First-principles data

a free-standing (101) film of 6 cation layers cut from tetragonal (P42/nmc) HfO2, indexed on a 3.6 × 3.6 × 5.2 Å cell, bare, doped with 1 Y for Hf and 1 interstitial H per 45 Å² cell, dopants in the middle layers | LDA on r²SCAN+rVV10 geometries (remark: not checked against measurements; the doped film is only metastable) | solution energy (taking up bixbyite Y2O3 and H2O and giving off monoclinic HfO2) 0.142 eV per Y | absolute value of the change in the vacuum potential jump on dopant incorporation 0.14 eV